Computed values

formula; case; method; remark; result
β-Si3N4(0001) with 6.0 Cl and 6.0 NH per nm²; recoil ejection of H from the surface, kick along the outward normal to the H atom, which has 1 H-N bond to the surface and lies 1.01 Å below the highest atom, 1.50 nm² cell at 0 K, one trajectory after a recoil of 5.4 eV; r²SCAN molecular dynamics; -; "strongest attractive force pulling the hydrogen atom back towards the surface 5.26 eV/Å; height gained by the hydrogen atom at the force maximum 0.44 Å; polar ejection angle θ as the H clears the surface 10 °; parallel kinetic energy E∥ of H on clearing the surface 0.01 eV; slab kinetic energy at the moment of H escape 0.13 eV; Δr_max of the slab atoms as the ejected H comes clear 0.11 Å"
CH3C(CH3)NC(CH3)N adsorbed on Cu(111); -; rev-vdW-DF2; this method missed its lab check; ΔEf (vs. CH4(g), NH3(g), H2(g)) 5.17 eV
the aqueous equilibrium [CoF2(H2O)4] + F⁻ ⇌ [CoF3(H2O)2]⁻ + 2 H2O; -; LC-ωPBE-D3(BJ)/SMD//B3LYP-D4 with no outer waters; "the same calculation in ωB97M-V/SMD missed its lab check; the method's mean absolute error on like measurements is 8.8 log units"; log10 of the stability constant at 25 °C 11.0
α-Al2O3; Re atom occupying an Al lattice site, 1 × 10^20 defects per cm^3, each with charge +1 and 3 unpaired electrons, no scattering by free carriers, mean over crystal directions; PBEsol (partly with r²SCAN force constants) + T-matrix and Boltzmann transport; "the same calculation in r2SCAN missed its lab check on dopants that give free carriers; the defect's scattering is probably a little low; leaves out scattering by the defect's spin or reorientation; may not be converged in the phonon mesh"; "phononic thermal conductivity kph at 200 K 36.3 W/m-K; phononic thermal conductivity kph at 400 K 18.5 W/m-K; phononic thermal conductivity kph at 600 K 13.0 W/m-K"
SiO2 on Si(110); Si dangling bond (backed by three Si, a centre of the Pb family) near the interface, 0.9 Å into the Si from interface 1, total charge 0, reaction: Si• + H2O → Si-OH + H; r²SCAN + harmonic transition-state theory; "one path at one site in one model; the bonds that change differ from those named; the released atom ends up bonded, not free; only H's modes are counted; no tunnelling; not checked against measurements"; "reverse H/D kinetic isotope effect at 125 °C 2.6; reverse H/D kinetic isotope effect at 400 °C 1.9"
monoclinic ZrO2, space group P21/c, with Ge substituted on 6.25% of the cation sublattice; in-plane cell vectors of the polar phase's (111) plane scaled by 0% biaxial strain, own orientation of lowest energy, one special quasi-random Zr30Ge2O64 cell; r²SCAN+rVV10; the monoclinic phase is strongly distorted; "average volume per cation 35.25 Å^3; mean in-plane stress (tensile positive) 3.5 GPa"
gas-phase reaction Ru(PF3)5 → Ru(PF3)4 + PF3; -; a collision-limit estimate on ωB97M-V//PBE0-D3(BJ); not checked against measurements; "log₁₀ of the upper-bound high-pressure-limit rate coefficient in s⁻¹ at 200 °C 0.1; log₁₀ of the upper-bound high-pressure-limit rate coefficient in s⁻¹ at 300 °C 3.6; log₁₀ of the upper-bound high-pressure-limit rate coefficient in s⁻¹ at 400 °C 6.0"
adlayer of atomic Rh on Rh(211); surface cell area 1.07 nm²; r²SCAN+rVV10//rev-vdW-DF2; "not checked against measurements; lies above a mixture of thinner and denser layers in rev-vdW-DF2; the slab's lower magnetic state isn't used"; "mean formation energy per adsorbate at 3.7 per nm², against Rh(s) 0.12 eV; mean formation energy per adsorbate at 7.5 per nm², against Rh(s) 0.08 eV; mean formation energy per adsorbate at 9.4 per nm², against Rh(s) 0.06 eV; mean formation energy per adsorbate at 13.1 per nm², against Rh(s) 0.06 eV; mean formation energy per adsorbate at 15.0 per nm², against Rh(s) 0.05 eV"